Computed values

## Ni (nickel) (Fm-3m, #225), no spin
DFT-LDA results
remark: doubtful: the average over energy may be far from the value at the Fermi level itself, and can even change the other way
density of states within about 0.4 eV of the Fermi level: 2.116 states/eV per atom

## ordered Ta0.5Nb0.5C (P-6, #174), -3% biaxial strain in the (10-10) plane, other dimensions held
DFT (PBE) results
density of states within about 0.4 eV of the Fermi level: 0.558 states/eV per atom